Task: estimate the ωB97M-V without VV10//ωB97X-D3(BJ) result for gaseous LaOF (name: fluorooxolanthanum).
Answer: dipole moment 8.01 D